Calculated properties

Task: estimate the ωB97M-V//ωB97X-D3(BJ) result for gaseous SbH2Br (name: bromodihydridoantimony).
Answer: Sb 5p character of the added electron's orbital in the geometry-optimised anion 70 %, Br 4p character of the added electron's orbital in the geometry-optimised anion 25 % and √⟨r²⟩ of the excess-electron orbital at the anion's equilibrium structure 2.4 Å

Q: What does ωB97M-V//ωB97X-D3(BJ) give for gaseous Sb(CF3) (name: (trifluoromethyl)antimony)?
A: The Sb 5p character of the added electron's orbital in the geometry-optimised anion is 95 % and the √⟨r²⟩ of the excess-electron orbital at the anion's equilibrium structure is 1.9 Å.

Task: estimate the ωB97M-V//ωB97X-D3(BJ) result for gaseous SbH2Et (name: ethyldihydridoantimony) (remark: the ion is at best metastable).
Answer: Sb 5p character of the added electron's orbital in the geometry-optimised anion 48 %, H 1s character of the added electron's orbital in the geometry-optimised anion 19 %, C 2p character of the added electron's orbital in the geometry-optimised anion 14 %, C 2s character of the added electron's orbital in the geometry-optimised anion 5 %, weight of the relaxed anion's excess-electron orbital outside the span of the occupied free-atom shells 10 % and √⟨r²⟩ of the excess-electron orbital at the anion's equilibrium structure 2.5 Å

Q: What does ωB97M-V//ωB97X-D3(BJ) give for gaseous SbBr2 (name: antimony dibromide) (remark: a ground state's spin is unsure)?
A: The Sb 5p character of the added electron's orbital in the geometry-optimised anion is 80 %, the Br 4p character of the added electron's orbital in the geometry-optimised anion is 19 % and the √⟨r²⟩ of the excess-electron orbital at the anion's equilibrium structure is 2.0 Å.